First-principles data

Q: What does GGA-PBE give for ordered In0.25Ga0.5Al0.25As (space group Pm, monoclinic)?
A: The lattice parameter a is 7.174 Å, the lattice parameter b is 4.145 Å and the c is 7.179 Å.

Task: estimate the GGA-PBE result for P_S in carrollite (copper cobalt sulfide) (doped with 6.25% phosphorus).
Answer: lattice parameter a 9.468 Å, mean dopant-site bond length (CN = 4) 2.247 Å and per-atom volume change ΔV/V_0 -0.165 %

Q: What does r²SCAN give for Ga substituting for Si in FeSi-type RuSi (space group P213) (1 in 16)?
A: The lattice parameter a is 4.717 Å, the mean dopant-site bond length (CN = 13) is 2.732 Å and the per-atom volume change ΔV/V_0 is 0.474 %.

Task: estimate the GGA-PBE result for N substituting for O (site 1 of 2) in GeSiO4 (space group C2221) (12.5% N).
Answer: lattice parameter a 7.320 Å, lattice parameter b 7.203 Å, c 7.114 Å, mean dopant-site bond length (CN = 2) 1.774 Å and per-atom volume change ΔV/V_0 2.116 %

Q: What does PBE+D3(BJ) give for Hf2VSe6 (space group C2/m)?
A: The lattice parameter a is 13.53 Å, the lattice parameter b is 3.597 Å, the c is 8.627 Å, the density is 7.274 g/cc, the mean distance to the closest neighbouring atom is 2.583 Å and the lattice parameter β (conventional cell) is 106.5 deg.

Q: What does GGA-PBE give for B2 CoFe (space group Pm-3m)?
A: The lattice parameter a is 2.841 Å, the density is 8.308 g/cc, the mean distance to the closest neighbouring atom is 2.461 Å and the smallest interatomic separation is 2.461 Å.
Experimentally, it has a = 2.856 Å (wairauite) and a density of 8.2 g/cm³ (wairauite).

Task: estimate the GGA-PBEsol result for Ti_Ga in Ga2AlN3 (space group Immm, orthorhombic) (substituted fraction x = 1/10).
Answer: lattice parameter a 2.957 Å, lattice parameter b 4.177 Å, c 8.880 Å, mean dopant-site bond length (CN = 6) 2.109 Å and per-atom volume change ΔV/V_0 1.020 %

Q: What does GGA-PBEsol give for O_N in InN (indium nitride) (space group Cmc2_1, orthorhombic) ((11-20)-oriented, in-plane biaxial strain of -2.25%, 1 of 16 sites doped)?
A: The lattice parameter a is 3.616 Å, the lattice parameter b is 5.992 Å, the c is 5.588 Å, the mean dopant-site bond length (CN = 4) is 2.203 Å and the per-atom volume change ΔV/V_0 is 0.405 %.

Q: What does GGA-PBE give for Ga substituting for Si in α-cristobalite SiO2 (space group P41212) (1 in 8)?
A: The lattice parameter a is 5.158 Å, the c is 7.113 Å, the mean dopant-site bond length (CN = 4) is 1.836 Å and the per-atom volume change ΔV/V_0 is 4.339 %.

Task: estimate the GGA-PBEsol result for Cd_Mg in CaMg4Y (space group F-43m, cubic) (substituted fraction x = 1/16).
Answer: lattice parameter a 8.543 Å, mean dopant-site bond length (CN = 6) 2.985 Å and per-atom volume change ΔV/V_0 -1.130 %

Q: What does GGA-PBEsol give for ScInAlN3 (space group P3m1)?
A: The lattice parameter a is 3.122 Å, the c is 7.612 Å, the density is 5.913 g/cc, the mean distance to the closest neighbouring atom is 2.171 Å and the mean bond length at the In site for 6-fold coordination is 2.291 Å.

Q: What does PBE+D3(BJ) give for ZrSnSe4 (space group P2/m, monoclinic)?
A: The lattice parameter a is 5.973 Å, the lattice parameter b is 3.772 Å, the c is 6.705 Å, the density is 5.784 g/cc, the mean distance to the closest neighbouring atom is 2.697 Å and the lattice parameter β (conventional cell) is 92.20 deg.